| formula | case | theory | remark | ΔE_B(In 1s, initial state) with respect to the pristine-film In average [eV] | In 1s BE shift (initial state only, same atom, defective minus pristine) [eV] |
|---|---|---|---|---|---|
| InGaZnO4 with an amorphous structure | In atom (bonded to 4 O; to 5 O without the defect; 2.46 Å from the defect) at an O vacancy (charge +2; the missing O was bonded to 2 In and 1 Ga; nearest metals Ga at 2.1 Å, In at 2.5 Å, In at 2.5 Å, Ga at 2.6 Å and Ga at 3.3 Å) | DFT (r2SCAN) | not checked against measurements; a learned potential made the glass; without the cell's charged background, about 0.2 eV higher per unit of positive charge; with the core hole its sign may differ | 0.56 | 0.36 |